Simulation summary

According to r2SCANh, a neutral O self-interstitial (O<sub>i</sub>) in rhombohedral ordered Mg<sub>0.5</sub>Zn<sub>0.5</sub>In<sub>2</sub>O<sub>4</sub> (space group R3m, No. 160) (supercell of 28 atoms) has a calculated largest gap near E<sub>F</sub> of 1.832 eV and a calculated E<sub>LUMO</sub> − E<sub>HOMO</sub> of 1.832 eV.

At the BEEF-vdW level, the orthorhombic Pt<sub>5</sub>NiGeSi<sub>2</sub> (010) surface (space group Amm2, No. 38) (slab thickness = 11.5 Å) (remark: doubtful: it includes the strain energy of another functional's geometry) shows an E<sub>surf</sub> of 1.39 J/m².